compound & space group & functional & formation energy [eV/atom] \\
\hline
Sc4SbTe3 & R-3m & r²SCAN+rVV10 & -1.27 \\
Y11TcF36 & P1, No. 1 & r2SCAN & -4.25 \\